Calculated properties

- ScTi3N4 in Pm-3m, #221: PET-OMat-S (machine-learned potential) E_f -1.81 eV per atom
- Ti3Hf2C2N3 in R3m, #160: PBEsol E_f -1.52 eV per atom
- MgSn3O4 in I4mm, sheet, 1 layer: PBEsol+D3 E_f -1.47 eV per atom
- TiGeSi in C2/c, #15: PBE E_f -0.47 eV per atom
- InBGa4Al6Sb12 in Cm, #8: PET-OMAD-S (machine-learned potential) E_f -0.05 eV per atom
- Na2TaNbO6 in R3: PBE (remark: doubtful: it includes the strain energy of another functional's geometry) E_f -2.60 eV per atom
- Co2CuAg in P-6m2: AM05 (remark: doubtful: it includes the strain energy of another functional's geometry) E_f 0.39 eV per atom
- Ga2AlAsN2 in Pm, #6: r2SCAN+rVV10 (remark: doubtful: it includes the strain energy of another functional's geometry) E_f -0.53 eV per atom
- Cd2ZnS3 in C2, #5: LDA E_f -0.76 eV per atom
- ordered ZnS0.75Te0.25 in Amm2, #38: PBEsol E_f -0.66 eV per atom
- In2Si2O7 in C2/m: PBEsol E_f -2.35 eV per atom
- Na2LiRh3O6 in C2/m, #12: PBE E_f -1.17 eV per atom
- VW2Si6 in C2/m, #12: PBEsol E_f -0.49 eV per atom
- ZrGeO4 in Pmn21, #31: PBE (remark: doubtful: it includes the strain energy of another functional's geometry) E_f -2.41 eV per atom
- Co4HfZrSi4 in C2/m, #12: PET-OMat-S (machine-learned potential) E_f -0.78 eV per atom
- AlInGaB3N3P3 in P3, #143: PBE E_f -0.44 eV per atom